Calculated properties

CaBiO₃ (R3, no. 146) / r²SCAN shifted to the HSE06 gap / ordinary refractive index at 589 nm: 2.26 / refractive index nc at 589 nm: 2.20
CuMg₃O₄ (Cmmm, no. 65) / r²SCAN shifted to the HSE06 gap / real part of the refractive index for E ∥ a at 589 nm: 1.86 / nb(589 nm): 1.90 / refractive index nc at 589 nm: 1.82
CsLiSiAs2 (Cmme) / r²SCAN+rVV10 shifted to the HSE06 gap / real part of the refractive index for E ∥ a at 589 nm: 3.25 / nb(589 nm): 2.69 / refractive index nc at 589 nm: 2.94
Ba₄Pt₃O₉ (P1, no. 1) / r²SCAN shifted to the HSE06 gap / refractive index n at 11° from [010] (λ = 589 nm): 2.19 / refractive index (589 nm, 40° from c): 2.21 / real part of the refractive index for E ∥ a at 589 nm: 2.40